Crystal  Space group  Case  Functional  Bader charge of In (ground state) [e]
beta-gallium(III) oxide  C2/m  Ti-In pair (Ti$_\text{Ga}$–In$_\text{Ga}$), charge +1, on the Ga site with 6 O at 1.94 to 2.07 Å, atom: In with 6 O at 2.06 to 2.22 Å, part of the defect  r2SCAN meta-GGA  1.98